Calculated properties

Formula	Space group	System	Method	Remark	Energy of substitution [eV]
trigonal As1 K2 Pb2 Sb1	P3m1	substitutional Bi on the Sb site (Bi_Sb), 1 in 4	optB88-vdW	-	0.23
orthorhombic P2 W1	Cmc21	substitutional Ge on the W site (Ge_W), 1 in 12	GGA-PBEsol	-	3.62
rhombohedral O3 Sn1 Sr1	R-3c	substitutional Sb on the Sn site (Sb_Sn), 1 in 8	HSE06 hybrid DFT	doubtful: it includes the strain energy of another functional's geometry	1.68
rhombohedral F6 Mg1 Ti1	R-3	substitutional Zr on the Ti site (Zr_Ti), 1 in 4	r2SCAN meta-GGA	-	-1.58
hexagonal Mo3 Se6 Te2 W1	P-6m2	substitutional Sb on the Te site (Sb_Te), 1 in 6	HSE06+D3(BJ)	doubtful: it includes the strain energy of another functional's geometry	1.14
LaSb5O12	R-3m	Sc substituting for La, 1 in 4	r2SCAN meta-GGA	-	2.65
LaRh6Sn4	P-6m2	Pb substituting for Sn (9-fold site), 1 in 12	SCAN	doubtful: it includes the strain energy of another functional's geometry	1.44
tetragonal Cu2 La1 Zn4	I4/mmm	substitutional Y on the La site (Y_La), 1 in 4	optB88-vdW	doubtful: it includes the strain energy of another functional's geometry	-0.21
kesterite-type Cu2ZnSnS4	-	substitutional Ag on the Zn site (Ag_Zn), 1 in 4	MS1	doubtful: it includes the strain energy of another functional's geometry	1.50
tetragonal Mg1 Ni2 Si2	I4/mmm	substitutional Zn on the Si site (Zn_Si), 1 in 10	PET-MAD-S 1.6 (machine-learned potential)	-	0.84
stannite CZGS	I-42m, #121	B incorporated on the Zn sublattice, on 1 of 4 sublattice sites	r2SCAN meta-GGA	-	2.39
cubic Ni3 Si1	Pm-3m	substitutional Bi on the Ni site (Bi_Ni), 1 in 24	GGA-PBEsol	-	4.45
Mg3RhPt2	P-3m1	Zn substituting for Mg (next to 4 Pt and 4 Rh), 1 in 24	DFT-LDA	doubtful: it includes the strain energy of another functional's geometry	0.36
tetragonal Hg2 Se1 Te1	I-42d	substitutional Sb on the Te site (Sb_Te), 1 in 8	r²SCAN+D4	doubtful: it includes the strain energy of another functional's geometry	1.00
monoclinic Ge4 La3 Pd4	C2/m	substitutional As on the Ge site (As_Ge) (5-fold site), 1 in 12	PET-MAD-S 1.6 (machine-learned potential)	-	-0.55
tetragonal Ag1 C2 Rb1	P4/mmm	substitutional Cs on the Rb site (Cs_Rb), 1 in 8	r2SCAN meta-GGA	-	0.03